Calculated properties

Compound; Symmetry; Case; Functional; Remark; Formation energy per atom [eV per atom]
Mn3ReAu4Ga8; Fmm2; -; MACE-MPA-0 (machine-learned potential); -; -0.1
TaNb5; F-43m; -; HSE06 hybrid DFT; -; 0.1
titanium telluride (TiTe); P4/nmm, tetragonal; atomically thin sheet, 1 layer; MS-B86bl; doubtful: it includes the strain energy of another functional's geometry; -0.7
tin zinc sulfide (SnZn3S4); P-43m, cubic; -; rev-vdW-DF2; -; -0.6
cesium rhodium selenide (CsRhSe2); P-3m1, trigonal; -; r2SCAN meta-GGA; -; -0.8
tantalum tungsten sulfide (TaWS4); Pmmn, orthorhombic; atomically thin sheet, 1 layer; MACE-MPA-0 (machine-learned potential); doubtful: it includes the strain energy of another functional's geometry; -0.9
ordered Sn0.5GeSi0.5Pb; Cm, monoclinic; -; r2SCAN meta-GGA; -; 0.2
BaBF5; Pmn21; -; r2SCAN+SOC; doubtful: it includes the strain energy of another functional's geometry; -3.7